Computed values

We ran HSE06 on r²SCAN geometries on a Zn atom (bonded to 4 O at 1.91 to 2.04 Å) in amorphous Ga-Zn oxide (Ga:Zn = 1:1) (defect-free, quenched sample 8) (remark: such values missed their lab check; a learned potential made the glass) and found that its nuclear quadrupole coupling constant C_Q of ⁶⁷Zn is 21.7 MHz. When a Zn atom (bonded to 5 O; 3.71 Å from the defect) at interstitial H (charge -1; as a hydroxyl; nearest metals Zn at 2.3 Å, In at 2.4 Å, Zn at 2.5 Å, Zn at 2.6 Å and In at 3.1 Å) in amorphous In-Zn oxide (In:Zn = 1:2) is calculated with HSE06 on r²SCAN geometries (remark: such values missed their lab check; a learned potential made the glass; it may ionize in a larger cell; metals trap two of the electrons, and in HSE06 such forms are almost never as stable as charge +1; includes a lasting rearrangement of the glass; the sign means little, as η is near 1), the nuclear quadrupole coupling constant C_Q of ⁶⁷Zn is -23.7 MHz. We ran HSE06 on r²SCAN geometries on a Zn atom (bonded to 4 O at 1.91 to 2.11 Å) in amorphous Ga-Zn-O with Ga:Zn = 1:5 (pristine, quenched model 7) (remark: such values missed their lab check; a learned potential made the glass) and found that its nuclear quadrupole coupling constant C_Q of ⁶⁷Zn is 39.5 MHz. We ran HSE06 on r²SCAN geometries on a Zn atom (bonded to 4 O; 2.22 Å from the defect) at an O vacancy (charge +2; the missing O was bonded to 2 In and 2 Zn; nearest metals In at 2.2 Å, Zn at 2.2 Å, In at 2.4 Å, Zn at 2.5 Å and Zn at 3.2 Å) in amorphous In-Zn-O with In:Zn = 1:5 (remark: such values missed their lab check; a learned potential made the glass; the structure isn't a minimum in HSE06) and found that its nuclear quadrupole coupling constant C_Q of ⁶⁷Zn is 32.6 MHz. When a Zn atom (bonded to 4 O; 2.81 Å from the defect) at an O vacancy holding one H (charge +1; as H on metal; the missing O was bonded to 4 Zn; nearest metals Zn at 1.8 Å, Zn at 2.1 Å, Zn at 2.7 Å, Zn at 2.8 Å and Ga at 3.5 Å) in amorphous In-Ga-Zn oxide (In:Ga:Zn = 1:3:6) is calculated with HSE06 on r²SCAN geometries (remark: such values missed their lab check; a learned potential made the glass), the nuclear quadrupole coupling constant C_Q of ⁶⁷Zn is 39.6 MHz. We ran HSE06 on r²SCAN geometries on a Zn atom (bonded to 4 O; 3.64 Å from the defect) at an O vacancy (charge 0; the missing O was bonded to 1 Ga and 2 Zn; nearest metals Zn at 1.3 Å, Ga at 1.6 Å, Zn at 2.2 Å, Zn at 3.4 Å and Ga at 3.4 Å) in amorphous Ga-Zn oxide (Ga:Zn = 1:2) (remark: such values missed their lab check; a learned potential made the glass; the sign means little, as η is near 1) and found that its nuclear quadrupole coupling constant C_Q of ⁶⁷Zn is 18.2 MHz. When a Zn atom (neighbours O at 1.96, 1.99, 2.12 and 2.43 Å; H at 1.62 Å; nearest metal Ga at 2.78 Å; 1.62 Å from the defect) at an O vacancy with one H 2.1 Å away (charge -1; as H on metal; the missing O was bonded to 1 Ga and 2 Zn; the metals nearest to the vacant site are Zn at 1.4 Å, Ga at 1.6 Å, Zn at 2.8 Å, Zn at 3.4 Å and Zn at 3.6 Å) in amorphous InGaZnO4 (a-InGaZnO4) is calculated with HSE06 on r²SCAN geometries (remark: such values missed their lab check; a learned potential made the glass; metals trap two of the electrons, and in HSE06 such forms are almost never as stable as charge +1), the nuclear quadrupole coupling constant C_Q of ⁶⁷Zn is 20.2 MHz and the EFG tensor asymmetry is 0.75. We ran HSE06 on r²SCAN geometries on a Zn atom (bonded to 4 O at 1.92 to 2.16 Å) in amorphous In-Zn-O with In:Zn = 2:1 (pristine, quenched model 3) (remark: such values missed their lab check; a learned potential made the glass) and found that its nuclear quadrupole coupling constant C_Q of ⁶⁷Zn is 30.7 MHz.